Calculated properties

1. amorphous In-Zn oxide (In:Zn = 5:1), O atom (neighbours In at 2.07 Å (which has 5 O), In at 2.09 Å (5 O), In at 2.12 Å (5 O)), defect-free, quenched sample 7: r²SCAN ΔSCF (remark: not checked against measurements; a learned potential made the glass) core-level O 1s binding-energy shift (relative to its element's mean in the defect-free film) 0.14 eV
2. zinc-blende GaAs (F-43m), interstitial Co, charge +1, spin 1, about Td symmetry, nucleus: As with 4 Ga at 2.45 to 2.46 Å, 6.34 Å from the atom with the most spin, mean of 24 alike: DD-PBE0 on HSE06 geometries (remark: the isotropic part lacks core polarization) isotropic ⁷⁵As hyperfine coupling a 1.73 MHz, axial ⁷⁵As hyperfine coupling b (A∥ = a + 2b) 0.38 MHz